Relaxed structures from a DFT study of C on N's site next to C on N's site in Si2N2O (Cmc21)

They can include metastable forms, forms that only their symmetry keeps from distorting, and reference structures, such as a clean host or a free molecule. Many lattices were held, and may come from another functional. Learned potentials proposed many of the starting structures, and made any amorphous part.

A supercell with the defect (2 C, 62 N, 32 O and 64 Si atoms, net moment 2 μB), relaxed in HSE06:
160
Lattice="4.4423 8.2515 -9.7118 -4.4423 -8.2515 -9.7118 -13.327 -2.7505 0" pbc="T T T"
N -1.935 -0.673 -18.664
Si -7.306 -0.833 -16.99
Si -1.59 -0.819 -16.984
Si -11.786 -3.59 -16.922
Si -10.446 -0.845 -16.923
O -13.361 -3.911 -16.669
O -8.867 -1.174 -16.698
N -11.374 -2.085 -16.176
N -6.37 -2.07 -16.244
N -2.533 -2.056 -16.25
N -6.948 0.681 -16.246
N -1.947 0.694 -16.238
Si -7.312 -4.675 -14.569
Si -6.018 -1.926 -14.568
Si -2.882 -1.91 -14.574
Si -7.32 0.82 -14.575
Si -1.573 0.834 -14.564
Si -10.458 -4.685 -14.547
Si -11.755 -1.929 -14.519
Si -10.465 0.833 -14.54
O -8.884 -4.357 -14.317
O -4.451 -1.59 -14.31
O -0.003 1.147 -14.295
O -8.888 1.15 -14.312
N -10.831 -6.194 -13.802
N -11.378 -3.442 -13.784
N -6.388 -3.435 -13.816
N -2.502 -3.418 -13.835
N -10.836 -0.676 -13.784
N -6.953 -0.69 -13.819
N -1.954 -0.674 -13.814
N -6.381 2.054 -13.835
N -2.494 2.076 -13.812
Si -2.87 -3.558 -12.164
Si -6.011 1.899 -12.167
Si -10.459 -6.335 -12.134
Si -7.314 -6.33 -12.147
Si -11.759 -3.588 -12.119
Si -6.012 -3.586 -12.144
Si -10.459 -0.83 -12.119
Si -7.316 -0.841 -12.145
Si -1.577 -0.82 -12.142
Si -2.867 1.923 -12.142
Si -1.575 4.672 -12.139
Si 1.571 4.674 -12.127
O -8.885 -6.638 -11.897
O -13.335 -3.901 -11.889
O -4.437 -3.902 -11.911
O -8.886 -1.157 -11.884
O -4.438 1.584 -11.909
O -0.002 4.354 -11.888
N -11.359 -7.588 -11.383
N -15.237 -7.524 -11.433
N -10.843 -4.834 -11.371
N -6.93 -4.828 -11.384
N -11.382 -2.075 -11.372
N -6.391 -2.081 -11.389
N -2.511 -2.055 -11.39
N -10.833 0.681 -11.373
N -6.935 0.667 -11.395
N -1.941 0.688 -11.384
N -6.375 3.411 -11.427
N -2.496 3.43 -11.385
N 1.949 6.181 -11.377
Si -16.29 -10.158 -9.806
Si -14.85 -7.345 -9.76
Si -5.993 3.518 -9.753
Si -11.724 -7.413 -9.716
Si -6.063 -7.408 -9.719
Si -10.453 -4.67 -9.707
Si -7.321 -4.669 -9.716
Si -11.753 -1.922 -9.703
Si -6.022 -1.934 -9.717
Si -2.88 -1.905 -9.716
Si -10.453 0.833 -9.705
Si -7.308 0.803 -9.72
Si -1.571 0.833 -9.711
Si -2.86 3.579 -9.713
Si -1.576 6.333 -9.712
Si 1.575 6.336 -9.707
O -13.282 -7.008 -9.515
O -4.508 -6.987 -9.533
O -8.886 -4.31 -9.486
O -4.453 -1.595 -9.472
O -8.877 1.152 -9.472
O 0.001 1.152 -9.461
O -4.437 3.895 -9.479
O -0.001 6.661 -9.469
C -15.246 -8.927 -8.973
N -11.396 -8.932 -8.956
N -10.787 -6.188 -8.955
N -6.996 -6.184 -8.955
N -11.385 -3.434 -8.954
N -6.38 -3.443 -8.96
N -2.482 -3.408 -8.96
N -10.828 -0.678 -8.954
N -6.958 -0.706 -8.962
N -1.955 -0.671 -8.956
N -6.354 2.019 -8.971
N -2.491 2.075 -8.954
C -7.026 4.778 -8.983
N -1.946 4.824 -8.956
N 1.951 4.829 -8.955
Si -10.454 -6.331 -7.278
Si -7.324 -6.323 -7.274
Si -11.757 -3.577 -7.285
Si -6.006 -3.582 -7.288
Si -2.853 -3.581 -7.284
Si -10.457 -0.824 -7.283
Si -7.313 -0.838 -7.285
Si -1.576 -0.826 -7.284
Si -6.016 1.916 -7.284
Si -2.868 1.925 -7.282
Si -1.57 4.67 -7.285
Si 1.568 4.677 -7.287
O -4.431 -3.902 -7.057
O 0 4.332 -7.051
O -8.888 -6.652 -6.997
O -13.331 -3.899 -7.045
O -8.886 -1.152 -7.033
O -4.44 1.608 -7.036
N -15.278 -7.571 -6.495
N -10.833 -4.821 -6.538
N -6.933 -4.817 -6.528
N -11.385 -2.066 -6.536
N -6.385 -2.076 -6.531
N -2.492 -2.072 -6.524
N -10.824 0.692 -6.54
N -6.934 0.67 -6.531
N -1.948 0.681 -6.527
N -6.403 3.408 -6.498
N -2.498 3.434 -6.529
Si -10.455 -4.68 -4.869
Si -7.31 -4.669 -4.857
Si -11.751 -1.921 -4.864
Si -6.016 -1.923 -4.858
Si -2.87 -1.921 -4.853
Si -10.455 0.841 -4.87
Si -7.311 0.824 -4.858
Si -1.57 0.827 -4.857
O -8.885 -4.352 -4.622
O -4.443 -1.598 -4.616
O 0.002 1.149 -4.616
O -8.882 1.161 -4.622
N -11.385 -3.441 -4.126
N -6.387 -3.43 -4.099
N -2.499 -3.423 -4.084
N -10.823 -0.671 -4.127
N -6.946 -0.687 -4.103
N -1.944 -0.681 -4.101
N -2.493 2.069 -4.104
Si -11.751 -3.588 -2.456
Si -10.462 -0.804 -2.454
Si -7.316 -0.834 -2.429
Si -1.574 -0.832 -2.428
O -13.325 -3.905 -2.185
O -8.893 -1.145 -2.184
N -11.422 -2.047 -1.754
N -6.395 -2.075 -1.67
N -1.976 0.667 -1.677
